Simulation summary

orthorhombic Ti₄PdPt₃Sn₂Si₂ (No. 35) by GGA-PBEsol => harmonic average of the effective mass of holes over crystal directions 0.802 m_0, alloy formation enthalpy from the P4̄3m parent compounds Ti₄PdPt₃Sn₄ and Ti₄PdPt₃Si₄ 21.44 meV per atom
delta′-niobium mononitride(101̄0) surface, thickness t = 7.7 Å by r2SCAN+rVV10 (remark: doubtful: it includes the strain energy of another functional's geometry) => surface energy 2.74 J/m²
tetragonal CdTeMoO₆ (No. 113), isolated sheet, 1-layer-thick film by rev-vdW-DF2 => cleavage energy Ecl 0.45 J/m²
monoclinic ScAl₂In₃N₆(010) surface (No. 12), thickness t = 9.4 Å by GGA-PBEsol => electron work function 4.79 eV
orthorhombic CrNbSe₄ (No. 31), isolated sheet, 2L by rev-vdW-DF2 => magnetic moment per atom 0.41 Bohr magnetons per atom
TiV4Si3 (I4/mcm) by r2SCAN meta-GGA => N(E) within ~0.4 eV of EF 0.782 states/eV per atom
monoclinic Ge₂Sb₄S₃Te₅ (No. 6) by rev-vdW-DF2 => mean nearest-neighbor distance dNN(Ge) 2.525 Å
orthorhombic Ga₃PBi₂(100) surface (No. 44), thickness t = 4.2 Å by DFT-LDA (remark: doubtful: it includes the strain energy of another functional's geometry) => surface energy 0.47 J/m²
monoclinic In₂Al₂S₅O (No. 5) by PBE0 => calculated widest band gap in the vicinity of the Fermi level 2.449 eV, calculated energy gap between occupied and unoccupied states 2.449 eV
orthorhombic In₂GaAlP₃Sb (No. 25) by r2SCAN meta-GGA => lattice constant a 4.142 Å, unit-cell edge length b 4.110 Å, length of lattice vector c 11.72 Å, D_calc 4.503 g/cm3, average nearest-neighbour interatomic distance 2.475 Å, mean separation ⟨d⟩ between gallium and its 4 closest neighbors 2.514 Å
monoclinic WMoS₃Se (No. 8), Re substitutional on Mo (next to 5 S and 1 Se), substituted fraction x = 1/4 by r2SCAN+D3(BJ) => substitution energy E_sub 1.92 eV
AlPSe4 (C2), neutral Al vacancy, 36-atom cell, from the pure elements by r2SCAN meta-GGA (remark: doubtful: it includes the strain energy of another functional's geometry) => formation energy 4.02 eV
rhombohedral Rb₂Sn₂O₃ (No. 166) by GGA-PBEsol => calculated bandgap energy 0.95 eV
MoReS3Te (P3m1), Sb substituting for Te, 1 in 4 by PBE+D3(BJ) => lattice constant a 3.185 Å, length of lattice vector c 12.62 Å, ⟨dNN⟩ (dopant site, 3-fold coordination) 2.797 Å, atomic volume change ΔΩ/Ω0 0.046 %
In6Se5S (Cm) by SevenNet-l3i5+D3(BJ) (machine-learned potential) (remark: without LO-TO splitting) => highest-frequency Γ mode without LO–TO splitting 263 cm-1
SnGeO4 (P21/c), (010) surface, 4.6 Å film by GGA-PBEsol => conduction band minimum below the vacuum level 6.14 eV